First-principles data

Ag2GeS3 in P1 by SOGGA (remark: doubtful: it includes the strain energy of another functional's geometry) → relative energy vs. Imm2 ordering 104.7 meV per atom
ZrTi2Pd5 in P4mm by HSE06 (remark: doubtful: it includes the strain energy of another functional's geometry) → relative energy vs. Imm2 ordering 11.23 meV per atom
Ge2SnSSe2 in C2, C2 ordering, 56% unlike pairs by optB86b-vdW (remark: doubtful: it includes the strain energy of another functional's geometry) → relative energy vs. Imm2 ordering -4.169 meV per atom
Cd2HgMg2S4Se in C2, C2 order with 50% unlike pairs by r2SCAN → relative energy vs. Imm2 ordering 6.943 meV per atom
LaCoNiGa5 in C2/c by HSE12 (remark: doubtful: it includes the strain energy of another functional's geometry) → relative energy vs. Imm2 ordering -2.615 meV per atom
Sn3SSeTe in C2, C2 ordering, 71% unlike pairs by r2SCAN → relative energy vs. Imm2 ordering -6.286 meV per atom
CsTlTcFCl5 in P4mm by SCAN+rVV10 (remark: doubtful: it includes the strain energy of another functional's geometry) → relative energy vs. Imm2 ordering -11.61 meV per atom
Rb2PdSSe in C2/m, C2/m order with 100% unlike pairs by PET-MAD-S 1.6 (machine-learned potential) → relative energy vs. Imm2 ordering 0.673 meV per atom
NiSi2P3 in Cc by LDA (remark: doubtful: it includes the strain energy of another functional's geometry) → relative energy vs. Imm2 ordering 19.03 meV per atom
Pb2CdS2Se in Immm by PET-MAD-S 1.6 (machine-learned potential) → relative energy vs. Imm2 ordering 5.864 meV per atom
Cu2SiSe3 in Cm, Cm order with 50% unlike pairs by HSE06 (remark: doubtful: it includes the strain energy of another functional's geometry) → relative energy vs. Imm2 ordering 112.5 meV per atom
Al5N3PAs in C222 by M06-SX (remark: doubtful: it includes the strain energy of another functional's geometry) → relative energy vs. Imm2 ordering -0.854 meV per atom